formula; symmetry; case; functional; result
In2GaAs3; P3m1; (11-20) surface plane, 6.4 Å film; LDA; conduction band minimum below the vacuum level 4.9 eV
Sc2S2Se; I-4m2; (100) surface plane, 7.6 Å film; r2SCAN; specific surface energy 0.5 J/m2